Computed values

DFT-HSE06 gives VB4O7 in Cmcm, #63 a calculated E_gap of 3.72 eV.